Simulation summary

With HSE06, we obtain for Sr2Ir2AlSi in P4mm a volume of 24 Å³ per atom.
With HSE06, we obtain for Mg2ZnCdIn2 in P-4m2 a volume of 24 Å³ per atom.
With PBEsol, we obtain for Sb3S2 in R-3m a volume of 25 Å³ per atom.
With LDA, we obtain for rhombohedral BiCu₂CsCl₆ in R-3 (uniaxial strain ε = -3% along [0001]) a volume of 30 Å³ per atom.
Calculations on tetragonal ordered Ga₀.₂Al₀.₈N in I-4 (5 GPa) with rMS-RPBEl yield a volume of 11 Å³ per atom.
Calculations on orthorhombic Sn₃Si₂Ge in Imm2 (biaxially strained by -0.5% in the (001) plane) with r2SCAN yield a volume of 27 Å³ per atom.
Calculations on CaWS4 in I41/a with LDA yield a volume of 22 Å³ per atom.
Calculations on orthorhombic AuCs₂As in Cmcm (6 GPa) with PBEsol yield a volume of 29 Å³ per atom.
Calculations on hexagonal Sn₂Al₃PtCa₃ in P-62m with PBEsol yield a volume of 22 Å³ per atom.
Calculations on orthorhombic calcium peroxide (CaO₂) in Cmcm (biaxially strained by +3% in the (001) plane) with HSE06 yield a volume of 15 Å³ per atom.
Calculations on cubic SnCoMn₂ in F-43m (uniaxial strain ε = -2.4% along [111]) with PBEsol (remark: doubtful) yield a volume of 13 Å³ per atom.
Calculations on orthorhombic Cd₃S₂Se in Immm (1 GPa) with LDA yield a volume of 20 Å³ per atom.